Simulation summary

Within DD-PBE0 on HSE06 geometries, Be$_\text{Si}$–O$_\text{i}$ in 4H-CSi (4H polytype, charge -1, spin 1/2, on the quasi-cubic site of Si, about Cs symmetry, nucleus: Si with 4 C at 1.81 to 1.88 Å, 1.81 Å from the atom with the most spin, mean of 2 alike) is found to have a ∫(ρ↑ − ρ↓) dV over the atom's Voronoi cell of 0.009 electrons. Within DD-PBE0 on HSE06 geometries, Si$_\text{Hf}$–Sn$_\text{Hf}$ in monoclinic HfO$_2$ (P2$_1$/c, #14) (charge -1, spin 1/2, about C1 symmetry, nucleus: Sn with 6 O at 2.05 to 2.44 Å, part of the defect and with the most spin) (remark: this charge is never the stable one) is found to have a ∫(ρ↑ − ρ↓) dV over the atom's Voronoi cell of 0.410 electrons. La$_\text{Hf}$–H$_\text{i}$ in hafnium zirconium oxide (HfZrO$_4$) (Pc, #7) (polar orthorhombic phase, Hf and Zr in alternate (001) planes, charge -1, spin 1/2, about C1 symmetry, nucleus: La with 8 O at 2.23 to 2.96 Å and 1 H at 2.46 Å, part of the defect, 3.43 Å from the atom with the most spin) was studied in PBEsol on HSE06 geometries (remark: this charge is never the stable one), where its ∫(ρ↑ − ρ↓) dV over the atom's Voronoi cell equals 0.046 electrons. S$_\text{Si}$–Te$_\text{Si}$ in Si (charge +1, spin 1/2, about Cs symmetry, nucleus: Si with 4 Si at 2.35 to 2.37 Å, 5.87 Å from the atom with the most spin, mean of 2 alike) was studied in DD-PBE0 on HSE06 geometries (remark: probably depends on the cell's size; sensitive to the k-mesh), where its ∫(ρ↑ − ρ↓) dV over the atom's Voronoi cell equals 0.008 electrons.